DFT results

* BiSb3S3Te3 (Cm), free-standing 2D crystal, 2 layers: HSE06@PBE (remark: doubtful: the step to a band edge, which was taken from another method's bands, may not hold here) valence band maximum below the vacuum level 5.93 eV
* (110) Fe2PtNi3 surface (P4/mmm), 5.4 Å film: MACE-MPA-0 (machine-learned potential) surface energy σ 2.18 J/m^2
* MgCu2-type ScAl2, neutral antisite Al on the Sc sublattice, 24-atom cell, Sc-rich: SevenNet-l3i5 (machine-learned potential) formation enthalpy 2.36 eV
* BaCdPF (P4/nmm), neutral F vacancy, 32-atom cell: r²SCAN computed widest band gap in the vicinity of the Fermi level 1.143 eV, computed energy gap between occupied and unoccupied states 0.000 eV
* Se (P3121): r2SCAN+D3(BJ) effective mass of electrons 0.12 mₑ
* wurtzite ZnS (P63mc), (10-10) surface, 9.8 Å film: PET-MAD-S 1.6+D3(BJ) (machine-learned potential) surface energy σ 0.66 J/m^2
* (010) TiSnO4 surface (Cmmm), 10.1 Å film: rigid-ion Morse (force field) surface energy σ 1.85 J/m^2
* GaAl2Sb3, (11-20)-cut slab, about 9 Å thick ({110} on the underlying cubic axes), with Bi for the outermost Sb: PBEsol EA 3.88 eV
* MoTe2, Bi incorporated on the Mo sublattice in a sheet, 25% Bi: PBE (remark: doubtful) E_vac − E_F 4.53 eV
* (110) LiRuGa2 surface (Fm-3m), 8.6 Å film: r²SCAN E_vac − E_F 4.32 eV
* Ti2Ru3Al3 (P-4m2): PBE lattice parameter a 3.791 angstrom, unit-cell edge length c 8.145 angstrom
* TiP2O7 (Pa-3), Ge substituting for P, 1 in 8: PBEsol net magnetic moment of the simulation cell (spin only) 1 μ_B, maximum site-projected spin moment 0.055 μ_B